Computed values

transition-state theory on optB88-vdW//r²SCAN+rVV10 predicts that the reaction O-H* + Hf(NO3)4 → O-Hf(NO3)3* + HNO3 at a full inhibitor layer of (dimethylamino)trimethylsilane (bound by SiMe3(NMe2) + H* → SiC3H9* + C2H7N; 2.8 per nm²) on non-crystalline SiO₂ with 4.1 surface OH groups per square nanometer (lateral cell area 1.45 nm², under 10 Pa of gas) (remark: not checked against measurements; one patch of a glass that a learned potential made; the slab has a lower form; with estimated vibrations) has a log10 k_fwd (k_fwd in s⁻¹, adsorbed reactant) at 250 °C of -10.5.